DFT results

LaInZnTe2Se (Pm) was studied in PBEsol, where its conduction-band effective mass equals 0.25 m₀.
Within HISS+SOC, Ge3S2I2 (C2/m) is found to have a conduction-band effective mass of 0.21 m₀.